Calculated properties

AM05 predicts that GeTiO4 in P312 (remark: doubtful) has a hole conductivity effective mass (directional harmonic mean) of 2.422 m_0.

PBE predicts that TiSiO4 in P2 (+3.6% biaxial strain in the (001) plane, other dimensions held) (remark: doubtful) has a hole conductivity effective mass (directional harmonic mean) of 2.529 m_0.

LDA gives rutile SnO2 in P4_2/mnm, #136 (+0.5% (001) biaxial strain) a hole conductivity effective mass (directional harmonic mean) of 1.412 m_0, a strain-induced change in total energy of 0.535 meV/atom and an average in-plane stress (σxx + σyy)/2 (tensile > 0) of 1.387 GPa.

PBE gives cubic LaAlO3 in Pm-3m, #221 (remark: doubtful) a hole conductivity effective mass (directional harmonic mean) of 0.850 m_0.

TASK predicts that rutile (TiO2) has a hole conductivity effective mass (directional harmonic mean) of 2.398 m_0. When TiO2 (anatase, I41/amd) is measured, the hole mass is 0.8 m_e.

r2SCAN+rVV10 gives NaLuBiI in P4/mmm, #123 (remark: doubtful: the gap is so narrow that the bands may be inverted) a hole conductivity effective mass (directional harmonic mean) of 0.058 m_0.

vdW-DF-C09 gives MoSeTe in Pm (+0.8% biaxial strain in the (001) plane) a hole conductivity effective mass (directional harmonic mean) of 1.446 m_0, a strain-induced change in total energy of 1.617 meV/atom and an average in-plane stress (σxx + σyy)/2 (tensile > 0) of 1.339 GPa.

PBEsol predicts that Ga2AlN3 in P3m1, #156 (under uniaxial strain of -1% in the [11-20] direction) has a hole conductivity effective mass (directional harmonic mean) of 0.593 m_0, a strain-induced change in total energy of 1.082 meV/atom and a uniaxial stress (tension positive) of -3.047 GPa.